| compound | space group | system | method | remark | result | measured |
|---|---|---|---|---|---|---|
| BaCu₃Mn₄O₁₂ | Im3̄, cubic | - | PBE+U | - | unit-cell edge length a 7.515 Å | - |
| Ca₂O | R3̄m, rhombohedral | - | PBE+D3(BJ) | - | D(E) averaged from about 0.2 eV below to about 0.2 eV above EF 0.388 states/eV per atom; average electron speed at the Fermi level 2.246 10⁵ m/s | - |
| Bi | C2/m, monoclinic | - | GGA-PBEsol | - | unit-cell edge length a 6.934 Å; b 6.060 Å; cell parameter along the c axis 3.342 Å; volumetric mass density 10.74 g/cm³; ⟨dNN⟩ 3.177 Å; angle between the a and c axes of the conventional cell 113.0 ° | Bi (R-3m): density = 9.807 g/cm³ (293 K) |
| P₄Ta₃Ti | Pm3̄m, cubic | - | PET-OMat-S (machine-learned potential) | - | polycrystalline longitudinal elastic wave velocity vl 5.413 km s⁻¹; transverse sound velocity vt of the polycrystalline aggregate 2.834 km s⁻¹; elastic-constant Debye temperature TD 374.3 K | - |
| AlIn₂N₂Sb | P3m1, trigonal | - | GGA-PBEsol | doubtful: the cell is unstable against strain in DFT | elastic stiffness constant C11 154.2 GPa; elastic stiffness constant C12 81.89 GPa; elastic stiffness constant C13 21.29 GPa; elastic stiffness constant C33 82.20 GPa; elastic stiffness constant C44 -49.12 GPa | - |
| MoSSe | P-6m2 | +0.75% biaxial strain in the (0001) plane | SevenNet-0+D3(BJ) (machine-learned potential) | - | mean atomic volume 18.8 Å³ per atom | - |
| Sr2TiReO6 | Fm-3m | - | WC | - | total magnetic moment per atom 0.00 μB per atom | - |
| Ti | P6/mmm, hexagonal | - | GGA-PBEsol | without LO-TO splitting | ω_max(Γ) 224 cm^-1 | - |